Simulation summary

NaAlS2 [C2/c, No. 15], same cell size and shape as InAlS2
functional: DFT (LDA)
calculated lowest direct bandgap: 2.907 eV

BaZrV2O8 [P-3m1]
functional: PBEsol+U
calculated lowest direct bandgap: 3.189 eV

GaAlPSb [Pmm2, No. 25]
functional: hybrid DFT (HSE06)
calculated lowest direct bandgap: 1.049 eV
hole effective mass m_h* harmonically averaged over directions: 0.203 mₑ

CsLi2BiBr6 [R-3, No. 148], under biaxial strain of +1% in the (10-10) plane
functional: hybrid DFT (HSE06)
calculated lowest direct bandgap: 4.309 eV

stannite Cu2HgGeS4 [I-42m, No. 121], -0.75% strain applied along the [110] axis
functional: hybrid DFT (HSE06)
calculated lowest direct bandgap: 1.224 eV
strain energy: 0.314 meV per atom
uniaxial stress σ (positive in tension): -0.667 GPa
experiment: unstrained Cu2HgGeS4 (high-temperature orthorhombic, Pmn21): band gap = 1.6 eV

Ba3MoO6 [C2/m], +1.5% biaxial strain in the (001) plane, other dimensions held
functional: r2SCAN+D3(BJ)-ATM
calculated lowest direct bandgap: 2.696 eV

Na2SnZrS4 [P2/m, No. 10], same cell size and shape as Na2SnZrSe4
functional: r2SCAN0
calculated lowest direct bandgap: 1.801 eV

stannite Cu2CdSiTe4 [I-42m, No. 121], under biaxial strain of +3% in the (110) plane
functional: evGW@r2SCAN
calculated lowest direct bandgap: 0.681 eV